Computed values

rhodonite (MnSiO3) [P-1] by r2SCAN+U shifted to the HSE06 gap -> long-wavelength refractive index 1.71, high-frequency dielectric constant 2.92, refractive index n (λ = 589 nm) 1.73, double refraction at long wavelengths 0.012, birefringence (λ = 589 nm) 0.013, Abbe number Vd 56; vs measured: refractive index 1.73 (rhodonite, at 589 nm, single value for birefringent mineral), size of the birefringence 0.014 (rhodonite, at 589 nm)